crystal  system  functional  remark  result
surface reaction CH3CO_ads → CH3C_ads + O_ads on CoAl(110), Al/Co termination  -  optB88-vdW//rev-vdW-DF2  the same calculation in rev-vdW-DF2 missed its lab check  E_a from the adsorbed reactant 0.44 eV
dissociation of adsorbed AlH(Me-amd) into adsorbed AlH and adsorbed Me-amd on Al/Rh-terminated RhAl(110)  Me-amd: N,N'-dimethylacetamidinate  rev-vdW-DF2  this method missed its lab check; a much lower path may exist; DFT didn't follow the whole path  E_a from the adsorbed reactant 2.01 eV
the reaction HCHO* → CH2* + O* on Al-terminated RuAl(100)  -  r²SCAN+rVV10//rev-vdW-DF2  the same calculation in rev-vdW-DF2 missed its lab check  E_a from the adsorbed reactant 0.93 eV; saddle-point energy with respect to the gaseous reactant -0.91 eV
cyclo[CCCH2CHCHCHCHCH]* + * → cyclo[CCCH2CCHCHCHCH]* + H* on IrAl(110) (Al/Ir-terminated)  -  optB88-vdW//rev-vdW-DF2  the same calculation in rev-vdW-DF2 missed its lab check  E_a from the adsorbed reactant 1.52 eV
dissociation of adsorbed CHCCHC into adsorbed CCHCC and H on Co(0001)  -  RPBE//rev-vdW-DF2  -  E_a from the adsorbed reactant 1.26 eV
the reaction SiH3OCH(CH2N(CH3)2)(CH3)* → SiH2OCH(CH2N(CH3)2)(CH3)* + H* on Ni/Si-terminated NiSi(010) (axes b < a < c)  -  RPBE//rev-vdW-DF2  it probably has a faster way to split; the reactant is unbound in this method, so this means little  E_a from the adsorbed reactant 0.06 eV
cyclo[CH2CH2CH2CH2CH]* + * → cyclo[CH2CH2CH2CHCH]* + H* on CoSi(100) (Co/Si-terminated)  -  RPBE//rev-vdW-DF2  -  E_a from the adsorbed reactant 0.59 eV
AlHI* → AlI* + H* on the Al-terminated Al3Ti(110) surface  -  rev-vdW-DF2  this method missed its lab check  E_a from the adsorbed reactant 0.37 eV
ligand dissociation step Rh(hfac)(CO)2(a) → Rh(CO)2(a) + hfac(a) at the (211) face of Rh  hfac: hexafluoroacetylacetonate  r²SCAN+rVV10//rev-vdW-DF2  the same calculation in rev-vdW-DF2 missed its lab check; DFT didn't follow the whole path; the slab's lower magnetic state isn't used  E_a from the adsorbed reactant 0.55 eV; saddle-point energy with respect to the gaseous reactant -4.12 eV
dissociation of adsorbed Al(CH3)F2 into adsorbed Al(CH3)F and F on Mo(111)  -  rev-vdW-DF2  this method missed its lab check  E_a from the adsorbed reactant 0.82 eV; saddle-point energy with respect to the gaseous reactant -2.19 eV
CH3NH* ⟶ CH2NH* + H* at the Ni-terminated (100) facet of δ-phase Ni2Si (lattice constants b < a < c)  -  r²SCAN+rVV10//rev-vdW-DF2  the same calculation in rev-vdW-DF2 missed its lab check  E_a from the adsorbed reactant 0.89 eV
dissociation of adsorbed CHCHCHCHCCHC into adsorbed CHCCHCHCCHC and H on Ru(10-11)  -  optB88-vdW//rev-vdW-DF2  the same calculation in rev-vdW-DF2 missed its lab check; close to its periodic image, so may depend on the cell's size  E_a from the adsorbed reactant 0.35 eV
the reaction NiF* → Ni* + F* on Si-terminated NiSi2(111)  -  r²SCAN+rVV10//rev-vdW-DF2  the same calculation in rev-vdW-DF2 missed its lab check; the saddle is mainly another motion than the bond's breaking  E_a from the adsorbed reactant 0.01 eV
MoO2Cl* → MoOCl* + O* on the Si-terminated Mo3Si(110) surface  -  r²SCAN+rVV10//rev-vdW-DF2  the same calculation in rev-vdW-DF2 missed its lab check; the barrier may be far too high, as the path may not begin at the reactant's lowest pose  E_a from the adsorbed reactant 0.85 eV
Ta(HI)NI2* → TaNI2* + HI* on the N-terminated ε-TaN(10-11) surface  -  RPBE//rev-vdW-DF2  the saddle is mainly another motion than the bond's breaking; further bonds break past the saddle  E_a from the adsorbed reactant 0.62 eV
fragmentation of cyclo[CH(SiI)CHCHCHCH] into Cp and SiI (all species adsorbed) on the (210) plane of TiSi (Si termination, axes ordered b < c < a)  -  rev-vdW-DF2  this method missed its lab check; the saddle has no imaginary mode on a rigid slab; the saddle is mainly another motion than the bond's breaking  E_a from the adsorbed reactant 0.32 eV
cleavage of chlorine from surface-bound AlH(CH3)Cl, with AlH(CH3) and Cl both staying adsorbed, on θ-CuAl2(001) terminated by aluminum  -  RPBE//rev-vdW-DF2  -  E_a from the adsorbed reactant 0.19 eV; saddle-point energy with respect to the gaseous reactant -0.99 eV
surface reaction cyclo[C(CH3)CH2CH2CH2CH2](ads) → cyclo[C(CH3)CH2CH2CH2CH](ads) + H(ads) on PtSi(011) (Si termination, b < a < c setting)  -  rev-vdW-DF2  this method missed its lab check  E_a from the adsorbed reactant 1.20 eV
reaction Al(CH3CH(CH2)CH3)2(N(CH3)2)* → Al(CH3CH(CH2)CH3)(N(CH3)2)* + CH3CH(CH2)CH3* on Al-terminated γ-TiAl(110)  -  optB88-vdW//rev-vdW-DF2  the same calculation in rev-vdW-DF2 missed its lab check  E_a from the adsorbed reactant 0.11 eV; saddle-point energy with respect to the gaseous reactant -1.85 eV
elementary step SiClI2* → SiI2* + Cl* on the Si-terminated (011) surface of IrSi (axes b < a < c)  -  rev-vdW-DF2  this method missed its lab check; the saddle has no imaginary mode on a rigid slab  E_a from the adsorbed reactant 0.10 eV
reaction Ir(cod)(Cp)* → Ir(cod)* + (Cp)* on Ir(111)  cod: 1,5-cyclooctadiene  RPBE//rev-vdW-DF2  the saddle is mainly another motion than the bond's breaking; the reactant is unbound in this method, so this means little  E_a from the adsorbed reactant 1.25 eV
CHNH* → HCN* + H* on the Si-terminated Mo5Si3(110) surface  -  rev-vdW-DF2  this method missed its lab check  E_a from the adsorbed reactant 1.32 eV
reaction C2H2* → 2 CH* on Si-terminated C54-TiSi2(111)  -  optB88-vdW//rev-vdW-DF2  the same calculation in rev-vdW-DF2 missed its lab check  E_a from the adsorbed reactant 1.27 eV; saddle-point energy with respect to the gaseous reactant -1.16 eV
surface reaction Al(Me-amd)(C2H5)(ads) → Al(Me-amd)(ads) + C2H5(ads) on Al3Sc(111) (Al/Sc termination)  Me-amd: N,N'-dimethylacetamidinate  r²SCAN+rVV10//rev-vdW-DF2  the same calculation in rev-vdW-DF2 missed its lab check  E_a from the adsorbed reactant 1.05 eV